Calculated properties

strained cells' stresses (r2SCAN+D4) predicts that HfI2 (P63/mmc) (temperature: 600, bands: hse06, carriers: electrons, doping: 19) has a longitudinal elastic stiffness given to AMSET of 53 GPa.
strained cells' stresses (r2SCAN+rVV10) gives SrPb4Se5 (I4/m) (temperature: 600, bands: hse06, carriers: holes, doping: 19) a longitudinal elastic stiffness given to AMSET of 91 GPa.